Simulation summary

Formula; Space group; Case; Method; Remark; Result
Nb2TaW3(110) slab; P4/mmm; thickness t = 9.1 Å; r²SCAN+SOC; -; work function φ 4.72 eV
BNb4Si(101) slab; P4/mcc; thickness t = 3.8 Å; r2SCAN; -; "average nearest-neighbor distance 2.340 Å; vertical distance between the film's topmost and bottommost nuclei 2.464 Å; shortest interatomic distance d_min 1.822 Å"
LaCoSnN; P4/nmm; -; PBEsol; -; net magnetization 0.09 μB/atom
AgCl6KRu; P312; -; LDA; doubtful: it includes the strain energy of another functional's geometry; enthalpy of formation -0.97 eV atom⁻¹
Zn3Zr(0001) slab; P6_3/mmc; thickness t = 8.6 Å; LDA; -; density of states within about 0.2 eV of the Fermi energy 0.564 states/eV per atom
Al2Ga3InN6(100) slab; C2; thickness t = 14.4 Å; HSE06; -; computed minimum direct band gap 2.858 eV
Pt3Ag2; I4/mmm; (101) surface, 8.3 Å film; PBEsol; -; specific surface energy 1.71 J m⁻²
CaFHO(100) slab; Pmn2_1; thickness t = 10.6 Å; r²SCAN+rVV10; -; ionization potential (IP) 6.06 eV
cubic rubidium nickel fluoride; -; neutral vacancy on the F sublattice, supercell size: 30 atoms; PBEsol; doubtful; "total spin moment ms of the cell 0.003 Bohr magnetons; largest local spin magnetic moment μ_spin 1.524 Bohr magnetons"
Ag3PTe4(100) slab; Pmn2_1; thickness t = 8.6 Å; PBEsol; -; computed bandgap 0.87 eV
Ge6SSe3Te2; P1; Bi substituting for Te (site 2 of 2), 1 in 8; HSE06; doubtful: it includes the strain energy of another functional's geometry; substitution energy E_sub 1.42 eV
Cu2F2H3KO8P2; C2/m; neutral vacancy on the O sublattice (site 3 of 3), pure-element reservoirs, 36-atom supercell; SevenNet-0 (machine-learned potential); -; defect formation energy 3.36 eV
iron diantimonide (FeSb2); Pnnm; (010)-oriented surface, thickness t = 12.9 Å; PBEsol; doubtful; "density of states within about 0.2 eV of the Fermi energy 0.755 states/eV per atom; spin polarization near EF -15.38 %; largest local spin magnetic moment μ_spin 1.714 Bohr magnetons"
cadmium oxide (CdO); I4/m; (101)-oriented surface, thickness t = 10.4 Å; r2SCAN; -; ionization potential (IP) 5.86 eV
Ag2Au4Pd5; P-1; substitutional Pt on the Ag site, 1/6 substitution; LDA; doubtful: it includes the strain energy of another functional's geometry; substitution energy E_sub 0.36 eV
Nb5Ir7; Pmm2; -; HSE06; -; density of states within about 0.4 eV of the Fermi energy 0.642 states/eV per atom